DFT results

* Zn$_2$Hg$_3$SeTe$_4$(0 1 0) (Imm2, No. 44), film 4.4 angstroms in thickness: HISS calculated band-gap energy 2.3 eV
* Pd$_2$Te(0 0 1) (I4/mmm, No. 139), film 4.1 angstroms in thickness: r2SCAN calculated band-gap energy 0.0 eV
* Rh$_3$InNa$_4$Se$_8$ (R-3m, No. 166): DSH calculated band-gap energy 1.7 eV
* Zn3SSe2 (Cc), (010) surface, 17.6 Å film: LDA calculated band-gap energy 1.6 eV
* Au$_4$YLa (P4/mmm, No. 123): HSE06 calculated band-gap energy 0.0 eV
* In$_3$PtY$_4$(1 1 0) (P4/mmm, No. 123), film 5.0 angstroms in thickness: HSE06 calculated band-gap energy 0.0 eV
* SnNa$_4$Se$_4$(0 0 1) (P-42$_1$c, No. 114), film 3.6 angstroms in thickness: HSE06 calculated band-gap energy 2.8 eV [experimental value: bulk SnNa4Se4 (tetragonal): band gap 2.17 eV (single crystal)]
* PtSnHfS$_6$ (P312, No. 149), two-dimensional crystal, layer count 2: HISS calculated band-gap energy 2.8 eV
* Fe$_4$Ti$_3$ZrH$_4$ (Fmm2, No. 42): SOGGA11 calculated band-gap energy 0.0 eV
* AlZnLa(0 0 1) (Pnma, No. 62), film 11.2 angstroms in thickness: HISS calculated band-gap energy 0.0 eV
* PtPd$_8$Cu$_2$ (C2/m, No. 12): PBEsol+DMFT calculated band-gap energy 0.0 eV
* Ga$_3$P$_2$As (C2/m, No. 12): HISS+SOC calculated band-gap energy 1.4 eV